First-principles data

At the HISS level, near-interfacial oxygen vacancy in the Si4O5N2/Si(001) system (4.8 Å into a-Si4O5N2 from interface 2, 2 Si neighbors, EF = E_VBM(Si), O2 molecule reference) (remark: one site in one model; the carrier is trapped on other atoms nearby; its rebonding leaves an atom further out short of a bond; not checked against measurements) shows a defect formation energy in charge state +1 of 6.44 eV.
According to optB88-vdW//rev-vdW-DF2, Al(CH3) adsorbed on Al/Ni-terminated NiAl(110) precovered with 5.3 Al(CH3) per nm² (supercell area of 0.94 nm²) (remark: the same calculation in rev-vdW-DF2 missed its lab check on clean surfaces) has a formation energy (reference species: Al(s), CH4(g), H2(g)) of -0.46 eV and a change in adsorption energy relative to the clean surface (positive = weaker binding) of -0.08 eV.
According to RPBE//rev-vdW-DF2, adsorbed Zr(CH3)Br3 on the Al-terminated ZrAl3(110) slab in the D0₂₃ structure (remark: the same calculation in rev-vdW-DF2 missed its lab check) has an E_f (vs. Zr(s), HBr(g), CH4(g), H2(g)) of -4.56 eV.
At the RPBE//rev-vdW-DF2 level, O* on Mo(110) at an acac* precoverage of 1.7 nm⁻² (1.75 nm² cell, acac: acetylacetonate) (remark: the same calculation in rev-vdW-DF2 missed its lab check on clean surfaces; the search may have missed a lower arrangement of the layer) shows an energy of formation from H2O(g) and H2(g) of -1.49 eV.
At the HSE06 level, a Si vacancy near the Al2O3/4H-SiC(0001) interface (4.0 Å into the 4H-SiC from interface 2, the C face, (000-1), of 4H-SiC against Al2O3, at a site bonded to 4 C, Fermi level at the VBM of 4H-SiC, against Si) (remark: one site in one model; involves a charge that breaks a bond of the interface's own; a broken-symmetry spin state; not checked against measurements) shows a defect formation energy in charge state -1 of 8.90 eV.
According to r2SCAN, a silicon vacancy near the interface of SiO2 with the two polar faces of 4H-SiC in model 3 (0.6 Å into the 4H-SiC from interface 1, the Si face, (0001), of 4H-SiC against SiO2, at a site bonded to 3 C + 1 O, Fermi level at the VBM of 4H-SiC, against Si) (remark: one site in one model; the defect moves or rebonds away from this site; includes a wider rearrangement of the stack; not checked against measurements) has a defect formation energy in charge state 0 of 7.11 eV.
At the rev-vdW-DF2 level, EtCp adsorbed on Ni/Si-terminated NiSi(111) precovered with 1.9 (EtCp) per nm² (supercell area of 1.54 nm²) (remark: this method missed its lab check on clean surfaces) shows an energy of formation from CH4(g) and H2(g) of 5.34 eV.
At the HSE06 level, interstitial-type O defect near the boundary of non-crystalline HfO2 on non-crystalline Al2O3 (4.9 Å into amorphous Al2O3 from interface 1, bonded to 2 Al + 1 O at charge 0 and to 3 Al at charge -2, EF at the VBM of amorphous HfO2, relative to O2 molecules) (remark: one site in one model; not converged with the cell's size; not checked against measurements) shows a defect formation energy in charge state 0 of 1.03 eV.